amorphous SiBCN network in which 8% of the atoms are hydrogen (simulation cell Si$_{28}$B$_{24}$N$_{54}$C$_8$H$_{10}$), reaction Si-N + NH3 → Si-NH2 + H-N of one molecule with one Si-N bond, 3-bond average, typical sites by r²SCAN+rVV10 (remark: barely checked against measurements; the glass is a bond-switching model; this glass's gap and easiest reactions may be those of defects; probably about 0.2 eV too low, to judge by coupled cluster on molecules; many such bonds gave no path; at some sites the attacked bond doesn't fully break) → transition-state energy relative to the gas-phase molecule and pristine glass 3.49 eV, E$_{act}$ with respect to the molecule's most favorable state next to the bond 2.68 eV
HfZrO4 in Pc, Ti on Hf's site, polar orthorhombic phase, Hf and Zr in alternate (001) planes, charge +2, spin 1, about C1 symmetry, nucleus: O with 1 Ti at 1.94 Å, 2 Zr at 2.16 to 2.36 Å and 1 Hf at 2.31 Å, 2.66 Å from the atom with the most spin by PBEsol on HSE06 geometries (remark: a lower, rearranged state exists) → ¹⁷O isotropic hyperfine coupling constant -1.29 MHz, ¹⁷O axial hyperfine parameter b with A∥ = a + 2b -3.06 MHz, nuclear quadrupole coupling constant of ¹⁷O 1.08 MHz, local spin population from Voronoi analysis 0.039 electrons
α-cristobalite SiO$_2$(101) surface with a single-silanol density of 4.9 nm⁻², reaction O-SiMe3* + NH3 → O-H* + SiMe3(NH2) (inhibitor's displacement; following O-H* + SiMe3(NMe2) → O-SiMe3* + HNMe2; the grafted Si is bonded to one O of the surface), in-plane supercell area 1.63 nm² by transition-state theory on rev-vdW-DF2//r²SCAN+rVV10 (remark: not checked against measurements; a higher saddle may lie on the way) → common logarithm of the rate constant in s⁻¹ for the adsorbed reactant to cross the barrier at 300 °C -3.2, common logarithm of the rate constant in s⁻¹ for the adsorbed reactant to cross the barrier at 400 °C -1.0
unsupported 5-cation-layer (111) slab cleaved from ferroelectric o-HfO$_2$ (Pca21), P ∥ c, 4 × (O → NH) per face, 45 Å² cell by PBEsol on r²SCAN+rVV10 geometries (remark: not checked against measurements; includes the effect of the field from its faces' net charge) → excess energy normalised to surface area, averaged over both sides, taking the crystal and free NH$_3$ and H$_2$O at 0 K as zero 2.890 J/m2, energy above the monoclinic bulk (space group P21/c), with NH$_3$ and H$_2$O referenced to the free molecules at 0 K 870.1 meV per cation, reaction energy ΔE per replacement of O with NH on the pristine film, consuming NH$_3$ and releasing H$_2$O (negative if favourable) 1.029 eV
wurtzite AlN doped with Si (6.25% of cation sites), charge-compensated by cation vacancies (2.08% of cation sites), (0001) film, +1% epitaxial strain, one Al$_{44}$Si$_3$N$_{48}$ SQS supercell, single-domain state by r²SCAN+rVV10 (remark: this method missed its lab check) → effective piezoelectric coefficient d$_{33}$,f of a clamped film along the film normal 4.93 pm/V
Mo(110), with half a layer of O in threefold hollows (2×1), C atom (bonded to 3 H and C; one of 2 alike) of intact adsorbed iPrOH, coverage 0.89 per nm² by PBEsol ΔSCF on r²SCAN+rVV10 geometries (remark: not checked against measurements; the hole is probably overscreened in this small cell) → core-level C 1s binding-energy shift (relative to C bonded to 3 H and C in gaseous iPrOH, after adding the adsorbate-free surface's work function) -0.29 eV
polar orthorhombic Hf$_{0.5}$Zr$_{0.5}$O$_2$ (space group Pca2_1) with 3.12% of the cations replaced by Al and 1.56% of the anions replaced by F, fully relaxed (zero stress), one Zr$_{16}$Hf$_{15}$AlO$_{63}$F SQS realization, single ferroelectric domain, Voigt axes 1 ∥ long lattice vector and 3 ∥ P counted from fluorite by DFT (r2SCAN) (remark: not checked against measurements) → elastic stiffness C$_{44}$ 88 GPa, elastic stiffness C$_{55}$ 81 GPa, elastic stiffness C$_{66}$ 119 GPa
the reaction IrH(PF3)4(g) + SiH3N(CH3)2(g) → IrSi(s) + HN(CH3)2(g) + 4 PF3(g) + 3/2 H2(g) by RPBE//rev-vdW-DF2 (remark: this method missed its lab check, putting depositions too far uphill) → ZPE-uncorrected reaction energy (electronic energies only) 0.45 eV, reaction free energy at 200 °C with each gas at 1 bar -2.92 eV, reaction free energy at 300 °C with each gas at 1 bar -3.57 eV, reaction free energy at 400 °C with each gas at 1 bar -4.21 eV
solid Ni(C4H7N2O2)2 (C4H7N2O2 has SMILES CC(=N[O-])C(C)=NO), molecular crystal, space group C2/c by rev-vdW-DF2 (remark: this method missed its lab check on differences between like compounds; melting and decomposition are ignored; this method overstates metal-organics' vapor pressures, on average over tenfold; the crystal has an imaginary mode; this functional's sublimation energies depend on the pseudopotentials) → log10 of the vapor pressure in Pa at 25 °C -9.1, log10 of the vapor pressure in Pa at 200 °C 0.3, log10 of the vapor pressure in Pa at 250 °C 1.8, log10 of the vapor pressure in Pa at 300 °C 3.0, sublimation temperature at 1 Torr vapor pressure 535 K
a-Si$_3$N$_4$ with 4.3 NH$_2$/nm² and 4.3 NH/nm², reaction N-H* + Ru(EtCp)(dmpd) → N-Ru(EtCp)* + Hdmpd (Ru(EtCp)(dmpd) = (2,4-dimethylpentadienyl)(ethylcyclopentadienyl)ruthenium) at a full inhibitor layer of acetylacetone (enol) (bound by Hacac + NH2* → C5H7O2* + NH3; 3.4 per nm²), less one molecule per cell,, in-plane cell area 1.16 nm² by HSE06-D3(BJ)//r²SCAN+rVV10 (remark: not checked against measurements; a higher saddle may lie on the way; crowded by its periodic images; from a constrained structure, not a true saddle; its edge-sharing tetrahedra may be unusually reactive; one patch of a glass that a learned potential made; the constraint may raise the top; the slab has a lower form) → E$_a$ from the adsorbed state 3.22 eV
gaseous SiBr2I, name: dibromoiodosilyl radical by ωB97M-V//ωB97X-D3(BJ) → positive-ion energy change on relaxing from the neutral's geometry -1.03 eV, change in anion energy upon geometry optimization from the neutral structure -0.95 eV
nickel monoaluminide in #221, isotropic in-plane tensile strain, (100) orientation, out-of-plane lattice spacing optimized by DFT (r2SCAN) (remark: past the first instability in r2SCAN) → strain energy at 8% biaxial strain 92.8 meV atom⁻¹, strain energy at 10% biaxial strain 144.2 meV atom⁻¹, strain energy at 12% biaxial strain 205.9 meV atom⁻¹, strain energy at 14% biaxial strain 277.3 meV atom⁻¹, strain energy at 16% biaxial strain 357.2 meV atom⁻¹, strain energy at 18% biaxial strain 443.6 meV atom⁻¹
Si$_{36}$F$_8$O$_{68}$ model of FSG (SiOF) containing 7 atom % F, reaction Si-O + NH3 → Si-NH2 + H-O of one molecule with one Si-O bond, a single typical 1.62 Å bond between the attacked Si (bound to 4 O) and the leaving O (bound to 2 Si, bond angle 142°) by transition-state theory on r²SCAN+rVV10 (remark: not checked against measurements; the glass is a bond-switching model; other bonds change too; may be several orders of magnitude too high; includes the molecule's move from another atom, where it may react more easily; no tunnelling or back reaction) → base-10 logarithm of the unimolecular rate constant in s⁻¹ for reaction of the pre-reactive complex at 25 °C -15.9
Langmuir–Hinshelwood step H$_2$O* + Cl* → HCl* + OH* on the Si termination of RhSi(011) (structure type MnP, lattice constants b < a < c) by harmonic transition-state theory on optB88-vdW//rev-vdW-DF2 (remark: the same calculation in rev-vdW-DF2 missed its lab check on barriers; a lower minimum lies just before the saddle) → common logarithm of the rate constant of the forward reaction in s⁻¹ per site, at 200 °C and unit coverages 8.9, common logarithm of the rate constant of the forward reaction in s⁻¹ per site, at 300 °C and unit coverages 9.5, common logarithm of the rate constant of the forward reaction in s⁻¹ per site, at 400 °C and unit coverages 9.8
GaAs (F-43m) with Si replacing 1.56% of the Ga atoms (3.4×10²⁰ cm⁻³), periodically repeated neutral dopants, lattice constants fixed at the undoped r2SCAN values, no SOC by TASK on r²SCAN geometries (remark: not checked against measurements) → scattering potential of the dopant for conduction electrons (product of cell volume and r.m.s. matrix element, wave vector change 0.96 Å⁻¹, 0.43 eV from the band edge) 110 eV Å³
ABC-type thermal Rh ALD on Rh(111) (A: Rh(acac)(CO)$_2$, B: O$_2$, C: H$_2$), doses: 10 Pa for 2 s then 100 Pa for 10 s then 100 Pa for 10 s, with 5 s purges, acac: acetylacetonate by a mean-field microkinetic model on RPBE//rev-vdW-DF2 (worse than guessing on published processes) (remark: this model missed its lab check; the model has no sink for the precursor's carbon, so any that stays limits growth; self-limited growth) → net Rh loading per cycle at T = 300 °C 1.2 atoms/nm²
electron-attachment-induced CO loss from gas-phase FeI$_2$(CO)$_2$ giving FeI$_2$(CO)⁻ by ωB97M-V//ωB97X-D3(BJ) (remark: not checked against measurements; a ground state's spin is unsure) → minimum energy thermochemically required for the reaction at 0 K -2.20 eV
reaction TiCp(NH)Cl* → TiCpNCl* + H* on N/Ti-terminated TiN(100) by r²SCAN+rVV10//rev-vdW-DF2 (remark: the same calculation in rev-vdW-DF2 missed its lab check) → energy barrier for the surface reaction from the adsorbed initial state 1.51 eV
amorphous Ga-Zn oxide (Ga:Zn = 1:1), Zn atom (bonded to 4 O; 3.08 Å from the defect) at an O vacancy holding one H (charge -1; as H on metal; the missing O was bonded to 2 Ga and 1 Zn; nearest metals Ga at 1.9 Å, Zn at 1.9 Å, Ga at 2.4 Å, Zn at 3.2 Å and Ga at 3.3 Å) by DFT (r2SCAN) (remark: such values missed their lab check; a learned potential made the glass; metals trap two of the electrons, and in HSE06 such forms are almost never as stable as charge +1) → ⁶⁷Zn C_Q -21.1 MHz, EFG tensor asymmetry 0.74
SiH on Ni(111) by optB88-vdW//rev-vdW-DF2 (remark: the same calculation in rev-vdW-DF2 missed its lab check) → formation energy referenced to gas-phase SiH$_4$ and H$_2$ -1.12 eV
LaIr$_3$Ge$_2$ in #191, crystal structure from r2SCAN by r²SCAN with spin–orbit coupling → average carrier speed at the Fermi level 7.43 ×10⁵ m/s
the gas-phase reaction Zr(OiPr)4 → Zr(OiPr)3 + OiPr by a collision-limit estimate on PBE0-D3(BJ) (remark: not checked against measurements) → maximum possible log10 k∞ at 200 °C, k∞ in s⁻¹ -30.7, maximum possible log10 k∞ at 300 °C, k∞ in s⁻¹ -21.7, maximum possible log10 k∞ at 400 °C, k∞ in s⁻¹ -15.4
the aqueous cleavage of the Ti-N bond of Ti(NH2)3-NHTi(NH2)3 (a cluster model of a nitrogen-rich nitride of Ti) by HF, 3 further explicit waters, etchant at 1 mol/L, a path on which the metal first binds the new group by LC-ωPBE-D3(BJ)/SMD//B3LYP-D4 (remark: this method missed its lab check; includes the metal's uptake of water; the metal may hold too few waters; forms with a further bridge, which can be much lower, were left out) → ΔG of the reactant complex vs. separated reactants (25 °C) -412.6 kJ mol⁻¹, free energy of the Ti–F bond-forming transition state TS1 relative to the isolated reactants at 25 °C -409.6 kJ mol⁻¹, Gibbs free energy of the intermediate (bond intact, new non-water ligand on the metal) relative to the separated reactants at 25 °C -445.6 kJ mol⁻¹, Gibbs free energy of TS2 (Ti–N bond cleavage) relative to the separated reactants at 25 °C -415.3 kJ mol⁻¹, G(product complex) − G(separated reactants) at 25 °C -437.0 kJ mol⁻¹
the Al adatom on Al/Sc-terminated L12 Al3Sc(211), ideal cut, lowest-energy termination by DFT-PBEsol (remark: not checked against measurements) → ΔE$_f$^eff vs. stoichiometric bulk at 300 °C 0.28 eV
gaseous Zr(NH2), name: amidozirconium by r²SCAN-D4//ωB97X-D3(BJ) (remark: not checked against measurements; an electronic state is unsure; not a one-electron transition, so may not be a spectrum's first strong band) → anion vertical electron detachment energy (VEDE) 0.61 eV
gaseous AlH2(OSiMe3)⁻, doublet, anion of: dihydrido(trimethylsiloxo)aluminium by ωB97X-D3(BJ) → Hirshfeld charge q(Al) -0.03 e, net Hirshfeld charge on each monatomic H ligand of the central Al -0.24 e, Hirshfeld charge on the trimethylsiloxo ligand -0.49 e, integrated spin density on the Al atom (Hirshfeld partitioning) 0.81, Hirshfeld N$_α$ − N$_β$ for each terminal H on the central Al 0.06, Hirshfeld spin population on the trimethylsiloxo ligand 0.08
Zr4Al3 in P6/mmm, interstitial Zr by DFT-PBEsol (remark: not checked against measurements; its lowest form is Zr on Al's site plus Al interstitial) → effective formation energy at 300 °C and exact stoichiometry 4.66 eV, binding energy of the complex (isolated defects minus complex) for Zr on Al's site and Al interstitial 0.83 eV
antipolar orthorhombic Pbca Hf$_{0.5}$Zr$_{0.5}$O$_2$ with an aluminum cation fraction of 6.25% and a compensating oxygen-vacancy concentration of 1.56% of O sites, coherent with the (001) plane of the polar phase at -1% biaxial strain, in its own most stable orientation, one SQS supercell (Hf$_{15}$Zr$_{15}$Al$_2$O$_{63}$) by DFT (LDA) (remark: not checked against measurements) → smallest pseudocubic lattice constant 4.928 Å, intermediate pseudocubic lattice parameter 5.033 Å, longest pseudocubic lattice parameter 5.127 Å
a Si dangling bond (backed by three Si) near the interface of HfSiO4 on Si(001), 0.5 Å into the Si from interface 2, the lower (001) face of Si against HfSiO4, total charge 0, reaction: Si• + H2 → Si-H + H by LC-ωPBE + transition-state theory with a kT/h prefactor (remark: one path at one site in one model; the released atom ends up bonded, not free; an end point may not be fully relaxed; more than one step, with one saddle converged; the same calculation in HSE06 missed its lab check) → log10(k$_f$/s⁻¹) with zero-point energy correction at 125 °C 1.6, log10(k$_f$/s⁻¹) with zero-point energy correction at 400 °C 6.4
ZrO$_2$ (polar orthorhombic Pca2₁) doped with Yb on 12.5% of the cation sublattice and charge-balanced by vacancies on 3.12% of O sites, fully relaxed (zero stress), one Zr$_{28}$Yb$_4$O$_{62}$ SQS realization, single ferroelectric domain, Voigt axes 1 ∥ long lattice vector and 3 ∥ P counted from fluorite by r²SCAN+rVV10 (remark: not checked against measurements) → elastic stiffness C$_{44}$ 32 GPa, elastic stiffness C$_{55}$ 57 GPa, elastic stiffness C$_{66}$ 89 GPa
gas-phase dissociative ionization e⁻ + WO2(NMe2) → WO2⁺ + NMe2 + 2 e⁻ by r²SCAN-D4//ωB97X-D3(BJ) (remark: not checked against measurements) → minimum energy thermochemically required for the reaction at 0 K 12.95 eV
Ru in P63/mmc, under a constant hydrostatic tension of 2 GPa, in tension along [0001], other stresses relaxed, stress and strain counted from the hydrostatic state by DFT (r2SCAN) → ΔH at tensile strain ε = 1% 2.3 meV atom⁻¹, ΔH at tensile strain ε = 2.5% 14.4 meV atom⁻¹, ΔH at tensile strain ε = 5% 54.9 meV atom⁻¹